{"compound": "Al₆Re", "space_group": "Cmcm, no. 63", "system": "random substitution of aluminum by rhenium, 6.1 per 100 lattice sites, or 7% of the Al sites", "method": "LDA on PBEsol geometries", "remark": "the perfect host distorts too; many defects may have changed form on relaxing", "density of states at the Fermi level [states/(eV atom)]": 0.32}